formula; space group; system; method; remark; result
MgRhNiIn; F-43m, no. 216; -; rSCAN; -; "DOS near EF (about ±0.2 eV) 0.534 states/eV per atom; mean Fermi speed 4.612 10⁵ m/s"
ordered RuRhCuAl0.5Ga0.5; P4mm, no. 99; -; HSE; doubtful: it includes the strain energy of another functional's geometry; E_form -0.24 eV/atom
TiFe2Al; P4/mmm, no. 123; under biaxial strain of -1.5% in the (100) plane; r²SCAN; "doubtful: the run may have ended in a false, metastable or unconverged electronic or spin state; without LO-TO splitting"; maximum zone-center phonon frequency (no LO-TO splitting) 341 cm^-1
ordered CuGaS1.5Te0.5; C2, no. 5; -; GGA-PBEsol; without LO-TO splitting; maximum zone-center phonon frequency (no LO-TO splitting) 332 cm^-1
BaSrGa2Cl10; Imm2; -; GGA-PBEsol; -; E_form -1.62 eV/atom
C4H20B4Cl2N2O6; P-1, no. 2; external pressure of 3 GPa; HSE06+D3(BJ); -; "calculated Eg (direct) 5.334 eV; Voigt–Reuss–Hill shear modulus 9.21 GPa; VRH Young's modulus 25.03 GPa; isotropic Poisson ratio (VRH) 0.359"
HgZn6S7; R3m, no. 160; -; GGA-PBEsol; -; calculated band-gap energy 0.93 eV
RuCoNi2Si8; R-3m, no. 166; external pressure of 3 GPa; r²SCAN; -; ΔV/V0 -1.566 %
InGeP; R3m, no. 160; -; PET-OMAD-S (machine-learned potential); without LO-TO splitting; maximum zone-center phonon frequency (no LO-TO splitting) 300 cm^-1
BiPTe2S4; P1; -; BLYP; -; calculated band-gap energy 1.14 eV
MnPt2Ni3; Pmmm, no. 47; external pressure of 4 GPa; r²SCAN; -; "DOS near EF (about ±0.2 eV) 0.783 states/eV per atom; spin polarization P close to the Fermi level -42.43 %; largest atomic spin magnetic moment 3.612 μB"
CaFeAs2O6; R3, no. 146; -; PET-OMat-S (machine-learned potential); -; "elastic stiffness c44 6.28 GPa; isotropic Poisson ratio (VRH) 0.386; longitudinal sound speed in the polycrystalline material 3.099 km s⁻¹; polycrystalline shear wave velocity 1.334 km s⁻¹; θD from elastic constants 180.8 K"
Sc3Au2Zn4; C2/m, no. 12; -; SevenNet-0 (machine-learned potential); -; B0 93 GPa
K2NiH4; I4/mmm, no. 139; -; GGA-PBEsol; -; calculated Eg (direct) 1.438 eV
LiF2H; R-3m, no. 166; under biaxial strain of +3% in the (11-20) plane; DFT-LDA; -; "E_strain 6.427 meV atom⁻¹; average in-plane stress (tensile positive) 4.816 GPa"
AlB4N5; I-4; -3% uniaxial strain along [001]; TASK; -; electron effective mass m* 0.43 m₀